First-principles data

NiPdB [Fdd2, orthorhombic]
functional: DFT (r2SCAN)
interband ε2 (0.5 eV): 75
interband ε2 (0.75 eV): 51
interband ε2 (1 eV): 35
interband ε2 (1.25 eV): 26
interband ε2 (1.5 eV): 27
interband ε2 (2 eV): 17

Sc5ZnIn3 [P63/mcm]
functional: DFT (r2SCAN)
interband ε2 (3 eV): 8.8
interband ε2 (5 eV): 11